Simulation summary

Compound & Space group & Theory & Mixing energy relative to Ag$_2$HgGeS$_3$Te and Cu$_2$HgGeS$_3$Te in the Cm structure [meV per atom] \\
\hline
CuAgHgGeS3Te & P1 & HSE06 hybrid DFT & 2.003 \\